HSE06 run on ordered W0.25Mo0.75Se2 (space group P-6m2), W 4f7/2 core electrons finished: core-level binding energy referenced to the VBM = 31.22 eV
HSE06 run on Mg3V2O8 (space group Cmce), Mg 2p3/2 core level finished: core-level binding energy referenced to the VBM = 46.71 eV
r2SCAN run on K4PbF6 (space group R-3c), Pb 4f core electrons, reference: lead, in space group 225 finished: core-level binding energy referenced to the VBM = 137.01 eV, core-level binding energy shift = 0.11 eV, core-level shift in the initial-state approximation = -2.51 eV, core-level shift due to final-state effects = 2.62 eV
HSE06 run on samarium monoaluminate perovskite, Al 2p3/2 core electrons finished: core-level binding energy referenced to the VBM = 70.71 eV
HSE06 run on Cs2AgNbSe4 (space group Fddd), Ag 3d5/2 core electrons finished: core-level binding energy referenced to the VBM = 365.43 eV
r2SCAN run on Mg2TiO4 (space group P4122), Mg 2p core level, reference: magnesium, in space group 194 finished: core-level binding energy referenced to the VBM = 47.33 eV, core-level binding energy shift = -2.17 eV, core-level shift in the initial-state approximation = -4.31 eV, core-level shift due to final-state effects = 2.14 eV
HSE06 run on Ca2BiF (space group P2_1/c), Ca 2p3/2 core electrons finished: core-level binding energy referenced to the VBM = 345.71 eV
r2SCAN run on ferroelectric orthorhombic zirconium(IV) oxide, O 1s core electrons, reference: IrO2, in space group 136 finished: core-level binding energy referenced to the VBM = 527.86 eV, core-level binding energy shift = -2.14 eV, core-level shift in the initial-state approximation = -3.60 eV, core-level shift due to final-state effects = 1.46 eV
r2SCAN run on ordered GeTe0.5Se0.5 (space group R-3m), Se 3d core electrons, reference: 2H-NbSe2, in space group 194 finished: core-level binding energy referenced to the VBM = 54.10 eV, core-level binding energy shift = 1.00 eV, core-level shift in the initial-state approximation = 1.09 eV, core-level shift due to final-state effects = -0.08 eV
HSE06 run on TaSbO4 (space group Pnna), Ta 4f7/2 core electrons finished: core-level binding energy referenced to the VBM = 23.26 eV
r2SCAN run on 9R-BaRuO3 (space group R-3m), O 1s core level, reference: IrO2, in space group 136 finished: core-level binding energy referenced to the VBM = 529.05 eV, core-level binding energy shift = -0.95 eV, core-level shift in the initial-state approximation = -1.21 eV, core-level shift due to final-state effects = 0.26 eV
r2SCAN run on zircon scandium orthovanadate, O 1s core electrons, reference: IrO2, in space group 136 finished: core-level binding energy referenced to the VBM = 527.89 eV, core-level binding energy shift = -2.11 eV, core-level shift in the initial-state approximation = -3.35 eV, core-level shift due to final-state effects = 1.23 eV
r2SCAN run on h-yttrium indate, Y 3d core electrons, reference: yttrium, in space group 194 finished: core-level binding energy referenced to the VBM = 154.81 eV, core-level binding energy shift = -0.99 eV, core-level shift in the initial-state approximation = -3.38 eV, core-level shift due to final-state effects = 2.39 eV
HSE06 run on BaSi7N10 (space group Pc), Ba 3d5/2 core electrons finished: core-level binding energy referenced to the VBM = 774.83 eV
r2SCAN run on CuGa3P2Se2 (space group P-4m2), Se 3d core electrons, reference: 2H-NbSe2, in space group 194 finished: core-level binding energy referenced to the VBM = 54.53 eV, core-level binding energy shift = 1.43 eV, core-level shift in the initial-state approximation = 0.83 eV, core-level shift due to final-state effects = 0.60 eV
r2SCAN run on Ag2S3 (space group Fdd2), S 2p core level, reference: 2H-TaS2, in space group 194 finished: core-level binding energy referenced to the VBM = 163.01 eV, core-level binding energy shift = 2.20 eV, core-level shift in the initial-state approximation = 1.79 eV, core-level shift due to final-state effects = 0.41 eV